First-principles data

| compound | space group | case | functional | remark | result |
|---|---|---|---|---|---|
| ZrO₂ in the polar orthorhombic Pca2_1 phase | - | (011)-oriented film, -1% biaxial strain | DFT (LDA) | not checked against measurements | a-axis length 5.161 angstrom; lattice constant b 5.019 angstrom; c-axis lattice parameter 5.026 angstrom |
| clean Si(001)-(2×1) surface with rebonded SB step edges | - | reaction AsH2C(CH3)3(g) → AsHC(CH3)3* + H* (dissociative adsorption) at two neighbouring rebonded atoms at a step's foot (bare Si and bare Si), 4.73 nm² supercell | r2SCAN+rVV10 | a structure isn't fully relaxed; the steps were kept buckled, though a level form with spins is lower in some methods | formed As-Si bond length in the final state (FS) 2.38 angstrom; formed H-Si bond length in the final state (FS) 1.49 angstrom |
| Ni-terminated δ-Ni₂Si(100) (axes b < a < c) with adsorbed cyclo[CH(SiH₃)CHCHCHCH] | - | - | detailed balance with unit sticking on optB88-vdW//rev-vdW-DF2 | the same calculation in rev-vdW-DF2 missed its lab check on binding energies | base-10 logarithm of the desorption rate constant in s⁻¹ at 200 °C -10.8; base-10 logarithm of the desorption rate constant in s⁻¹ at 300 °C -5.5; base-10 logarithm of the desorption rate constant in s⁻¹ at 400 °C -1.8 |
| RuAl | Pm-3m | under a constant hydrostatic tension of 2 GPa, in shear on (110) along [001], other stresses relaxed, stress and strain counted from the hydrostatic state | DFT (r2SCAN) | run without spin, though a magnetic state lies lower at the highest stress | length of the most stretched Ru–Al bond at 0% shear strain 2.589 angstrom; length of the most stretched Ru–Al bond at 1.4% shear strain 2.607 angstrom; length of the most stretched Ru–Al bond at 3.5% shear strain 2.636 angstrom; length of the most stretched Ru–Al bond at 7% shear strain 2.688 angstrom; length of the most stretched Ru–Al bond at 10.5% shear strain 2.746 angstrom; length of the most stretched Ru–Al bond at 14% shear strain 2.808 angstrom |
| clean TiN(100) surface | - | ordered monolayer of the thiol C4H10S (R-SH → RS* + ½ H2, R = butyl), 3.74 molecules per square nanometre, with 1 in the computational cell | rev-vdW-DF2 | this kind of calculation missed its lab check | height of the monolayer's topmost atom above that of the uncoated surface, excluding hydrogen atoms 5.2 angstrom |
| Al₇BN₈ | Cm | chlorine on the nitrogen site (ClN), chemically ordered alloy, host site 2a with 1 B/3 Al coordination, d_avg = 1.83 Å, Δμ = 0 relative to the pure elements | r2SCAN with HSE06 band edges | a lower state may be missing; not checked against measurements | defect formation energy E^f for a mid-gap Fermi level 2.67 eV; stable charge state q at midgap EF 2 e |
| Al(CH3CH(CH2)CH3)2 adsorbed on Al-terminated Al3Ti(110) | - | - | rev-vdW-DF2 | some starts fell apart, so it may be short-lived | shortest adsorbate-to-substrate Al–Ti bond distance 2.89 angstrom; shortest aluminum-aluminum bond from adsorbate to surface 3.02 angstrom; internal Al-C bond length of the adsorbate 2.02 angstrom; longest intra-adsorbate C-C bond length 1.54 angstrom |
| amorphous InGaZnO4 of low density (5.24 g/cm³) | - | In atom (bonded to 6 O at 2.11 to 2.28 Å), defect-free, quenched sample 8 | LAK on r2SCAN geometries | such values missed their lab check, which had only other elements; a learned potential made the glass | ¹¹⁵In nuclear quadrupole coupling constant (C_Q) -148 MHz |
| the gas-phase reaction TiEt3 → TiEt2 + Et | - | - | a collision-limit estimate on ωB97M(2)//PBE0-D3(BJ) | not checked against measurements | log₁₀ of the upper-bound high-pressure-limit rate coefficient in s⁻¹ at 200 °C -8.9; log₁₀ of the upper-bound high-pressure-limit rate coefficient in s⁻¹ at 300 °C -4.1; log₁₀ of the upper-bound high-pressure-limit rate coefficient in s⁻¹ at 400 °C -0.7 |
| gas-phase reaction WOCl4(thf) → WOCl4 + THF | - | thf: tetrahydrofuran | a collision-limit estimate on ωB97M(2)//PBE0-D3(BJ) | not checked against measurements | log₁₀ of the upper-bound high-pressure-limit rate coefficient in s⁻¹ at 200 °C 8.8; log₁₀ of the upper-bound high-pressure-limit rate coefficient in s⁻¹ at 300 °C 10.5; log₁₀ of the upper-bound high-pressure-limit rate coefficient in s⁻¹ at 400 °C 11.7 |
| Zn + Zn system (two neutral atoms in free space) | - | different orbitals for different spins, lowest state found | scalar-relativistic r2SCAN | - | N↑ − N↓ at 0.25 Å separation 2; N↑ − N↓ at 0.3 Å separation 2; N↑ − N↓ at 0.35 Å separation 2; N↑ − N↓ at 0.4 Å separation 2; N↑ − N↓ at 0.45 Å separation 2; N↑ − N↓ at 0.5 Å separation 2 |
| bond scission of adsorbed Si₃H₈ that gives SiH₃SiH₂* and SiH₃* on Si-terminated MoSi₂(112) with the tetragonal crystal structure | - | - | harmonic transition-state theory on r2SCAN+rVV10//rev-vdW-DF2 | the same calculation in rev-vdW-DF2 missed its lab check on barriers | log10 k_fwd (s⁻¹) at 200 °C 6.9; log10 k_fwd (s⁻¹) at 300 °C 7.8; log10 k_fwd (s⁻¹) at 400 °C 8.4; log10 kb (s⁻¹ per site, unit coverages) at 300 °C -5.0; log10 of the reactive sticking coefficient at 300 °C -4.4 |
| SiH3CH3 adsorbed on W(110) | - | - | optB88-vdW//rev-vdW-DF2 | the same calculation in rev-vdW-DF2 missed its lab check on binding energies | harmonic ΔG_ads at 200 °C, 10 Pa -1.44 eV; harmonic ΔG_ads at 300 °C, 10 Pa -1.19 eV; harmonic ΔG_ads at 400 °C, 10 Pa -0.94 eV |
| gas-phase ion-pair dissociation e⁻ + TaFCl₄ → TaFCl₃⁺ + Cl⁻ + e⁻ | - | - | PBE0-D3(BJ)//ωB97X-D3(BJ) | not checked against measurements | thermochemical threshold Eth(0 K) 7.53 eV |
| the aqueous cleavage of the Si-Ge bond of SiH(GeH3)(SiH3)-GeH3 (a cluster model of SiGe) by HF2⁻ | - | 3 further explicit waters, etchant at 1 mol/L, an alternative to the lowest path found, associative path | ωB97M-V/C-PCM//B3LYP-D4 | this method missed its lab check; ωB97M-V's barriers for Ge and SiGe are far above those from measured etch rates | largest free energy barrier at 25 °C measured from the reactants or any preceding minimum 108.2 kJ mol⁻¹ |
| amorphous Ga-Zn-O with Ga:Zn = 1:5 | - | Ga atom (with a share of the trapped electrons; neighbours O at 1.93, 1.99, 2.01 and 2.08 Å; nearest metal Zn at 2.39 Å; 2.26 Å from the defect) at an O vacancy holding one H (charge -1; as H on metal; the missing O was bonded to 1 Ga and 3 Zn; nearest metals Zn at 1.4 Å, Zn at 1.9 Å, Zn at 2.0 Å, Ga at 2.3 Å and Zn at 3.3 Å) | r2SCAN ΔSCF | not checked against measurements; a learned potential made the glass; it may ionize in a larger cell; metals trap two of the electrons, and in HSE06 such forms are almost never as stable as charge +1; without the cell's charged background, about 0.2 eV higher per unit of positive charge | Ga 2p XPS binding energy shift vs. the mean over Ga atoms in the defect-free film -0.85 eV |